First-principles data

At the HSE06-D3(BJ)//r2SCAN+rVV10 with a ωB97M-V cluster correction level, the etch step (*O)Si(OH)3 + H2O(g) → *OH + Si(OH)4(g) (H2O breaking the last Si-O back bond; once the site has reacted with 2 H2O) on (10-10) α-quartz SiO2 bearing 7.6 vicinal OH groups per nm² (periodic slab with a lateral area of 1.31 nm²) (remark: r2SCAN+rVV10 missed its lab check on barriers) shows an activation barrier (from the adsorbed state) of 1.54 eV, a transition-state energy (relative to the separated reactants) of 0.78 eV, a reverse barrier (from the adsorbed products) of 0.98 eV and an overall barrier (largest rise from any state to a later one, desorption included) of 1.58 eV.